Computed values

[DFT (r2SCAN)] Ca16Si14BAsN32 [P2], (001) facet: surface energy = 1.7 J/m²
[DFT (r2SCAN)] KNbO2F2 [Pbcm], (100) facet: surface energy = 0.4 J/m²
[r2SCAN+rVV10] HgCdTe2 [Cmmm], (110) surface: surface energy = 0.1 J/m²
[DFT (r2SCAN)] LiPdGa2 [Fm-3m], (331) facet (remark: perhaps lowered by a distortion): surface energy = 0.8 J/m²
[DFT (r2SCAN)] ordered CdSe0.5S0.5 [I-42d], (103) facet: surface energy = 0.6 J/m²
[DFT (r2SCAN)] CeMgSbN [P4/nmm], (001) facet (remark: may be polar): surface energy = 1.0 J/m²
[r2SCAN+U] Na4CrSbO6 [C2], (131) facet: surface energy = 0.9 J/m²
[r2SCAN+rVV10] MgAl3NOF12 [Cm], (20-1) facet (remark: may be polar): surface energy = 0.8 J/m²
[DFT (r2SCAN)] Si12C13P [I-4], (211) surface: surface energy = 3.5 J/m²
[DFT (r2SCAN)] YbSn3 [Pm-3m], (221) facet: surface energy = 0.6 J/m²
[DFT (r2SCAN)] Ca3Bi2O8 [I41/a], (112) surface: surface energy = 0.9 J/m²
[r2SCAN+rVV10] Te4I [R-3m], (11-23) facet (remark: perhaps lowered by a distortion): surface energy = 0.2 J/m²